DFT results

Calculations on BaNiCo3O8 (R-3m) with r2SCAN+U yield a magnetic moment of 0.1 Bohr magnetons per atom.
With r2SCAN, we obtain for Eu<sub>2</sub>Zn<sub>2</sub>O<sub>2</sub>SeS (P3m1, trigonal) a magnetic moment of 1.7 Bohr magnetons per atom.
With r2SCAN+U+rVV10, we obtain for CsFe<sub>2</sub>PdBr<sub>8</sub> (P1, triclinic) a magnetic moment of 0.6 Bohr magnetons per atom.
Calculations on Ca<sub>4</sub>RuSn (C2/c, monoclinic) with r2SCAN yield a magnetic moment of 0.1 Bohr magnetons per atom.
Calculations on CaNiRuP2 (I-4m2) with r2SCAN yield a magnetic moment of 0.0 Bohr magnetons per atom.
With r2SCAN, we obtain for Li<sub>4</sub>PdGaO<sub>6</sub> (C2, monoclinic) a magnetic moment of 0.1 Bohr magnetons per atom.
Calculations on NbFe<sub>4</sub>Au (F-43m, cubic) with r2SCAN yield a magnetic moment of 1.4 Bohr magnetons per atom.
Calculations on Sr<sub>2</sub>Ce<sub>2</sub>Ge<sub>2</sub>O (I4/mmm, tetragonal) with r2SCAN yield a magnetic moment of 0.3 Bohr magnetons per atom.
With r2SCAN, we obtain for LaFe<sub>2</sub>SiC (Cmcm, orthorhombic) a magnetic moment of 0.0 Bohr magnetons per atom.
Calculations on Na<sub>2</sub>LiVBr<sub>6</sub> (R3, rhombohedral) with r2SCAN+U+rVV10 yield a magnetic moment of 0.2 Bohr magnetons per atom.
Calculations on Ti<sub>2</sub>Fe<sub>3</sub>Pt<sub>4</sub> (C2/m, monoclinic) with r2SCAN yield a magnetic moment of 1.0 Bohr magnetons per atom.
Calculations on CuCdSnO<sub>4</sub> (Imma, orthorhombic) with r2SCAN yield a magnetic moment of 0.0 Bohr magnetons per atom.
Calculations on Nb2Co3Ir3 (Amm2) with r2SCAN yield a magnetic moment of 0.0 Bohr magnetons per atom.
Calculations on Fr<sub>2</sub>AlTe<sub>3</sub>O<sub>12</sub> (R-3m, rhombohedral) with r2SCAN yield a magnetic moment of 0.1 Bohr magnetons per atom.
Calculations on CrAs<sub>4</sub> (C2/c, monoclinic) with r2SCAN yield a magnetic moment of 0.0 Bohr magnetons per atom.
Calculations on TiCoPdCu (P4mm, tetragonal) with r2SCAN yield a magnetic moment of 0.0 Bohr magnetons per atom.
With r2SCAN, we obtain for Sc<sub>3</sub>Mg<sub>2</sub>Zr<sub>3</sub> (Immm, orthorhombic) a magnetic moment of 0.0 Bohr magnetons per atom.
Calculations on La3AuIn2 (P4/mmm) with r2SCAN yield a magnetic moment of 0.1 Bohr magnetons per atom.
Calculations on SrGd2PdO5 (P4/mbm) with r2SCAN yield a magnetic moment of 0.0 Bohr magnetons per atom.
With r2SCAN, we obtain for Ni4Pt5 (I4/mmm) a magnetic moment of 0.5 Bohr magnetons per atom.
Calculations on CoPt<sub>3</sub>Ge<sub>4</sub> (Pm, monoclinic) with r2SCAN yield a magnetic moment of 0.0 Bohr magnetons per atom.
With r2SCAN+U, we obtain for RbCeCr2O8 (C2/m) a magnetic moment of 0.1 Bohr magnetons per atom.
Calculations on NaBiCu<sub>2</sub>O<sub>4</sub> (P4/nmm, tetragonal) with r2SCAN yield a magnetic moment of 0.0 Bohr magnetons per atom.
Calculations on AgIr<sub>3</sub>O<sub>9</sub> (P2<sub>1</sub>/m, monoclinic) with r2SCAN yield a magnetic moment of 0.0 Bohr magnetons per atom.
With r2SCAN, we obtain for HfTiMn<sub>2</sub> (Fm-3m, cubic) a magnetic moment of 0.9 Bohr magnetons per atom.
With r2SCAN, we obtain for Fr3EuF6 (R-3m) a magnetic moment of 0.6 Bohr magnetons per atom.
With r2SCAN+rVV10, we obtain for NpO<sub>2</sub>(IO<sub>3</sub>)<sub>2</sub> (P2<sub>1</sub>/c, monoclinic) a magnetic moment of 0.1 Bohr magnetons per atom.
Calculations on TaMn3 (R-3m) with r2SCAN yield a magnetic moment of 0.0 Bohr magnetons per atom.
Calculations on MnPt<sub>9</sub>Al<sub>2</sub> (P4/mmm, tetragonal) with r2SCAN yield a magnetic moment of 0.4 Bohr magnetons per atom.
With r2SCAN, we obtain for AgIrF<sub>6</sub> (C2/m, monoclinic) a magnetic moment of 0.0 Bohr magnetons per atom.
With r2SCAN+rVV10, we obtain for LaCeGeCl2 (P3m1) a magnetic moment of 0.0 Bohr magnetons per atom.
Calculations on Sc₃MnC₃ (Cmcm) with r2SCAN yield a magnetic moment of 0.0 Bohr magnetons per atom.